Computed values

Q: What does r2SCAN give for crystalline InGaZnO$_4$ (R3m) at a substitutional Zr doping level of 1.4×10²¹/cm³ (In-site fraction 11.1%) (crystal with Ga and Zn in separate layers, periodic array of neutral dopants, at the undoped r2SCAN lattice, no spin-orbit coupling) (remark: the same calculation in HSE06 missed its lab check)?
A: The Fermi level position with respect to the valence band edge (E$_F$ − E$_v$) is 3.103 eV, the upward shift of the absorption onset energy is 1.366 eV, the conduction-electron optical mass m$_{opt}$ is 0.482 m₀ and the unscreened plasma frequency is 1.97 eV.

Q: What does HSE06 on r2SCAN geometries give for diamond-structure Ge (Fd-3m) in which Bi replaces 1.56% of the atoms (N_Bi = 6.8×10²⁰ cm⁻³) (periodic array of neutral dopants, at the undoped r2SCAN lattice, no spin-orbit coupling, conduction band edge taken at L) (remark: this method missed its lab check; the sampled k-points may miss some valleys)?
A: The Fermi level position with respect to the valence band edge (E$_F$ − E$_v$) is 1.075 eV, the upward shift of the absorption onset energy is 0.401 eV, the conduction-electron optical mass m$_{opt}$ is 0.170 m₀ and the unscreened plasma frequency is 2.35 eV.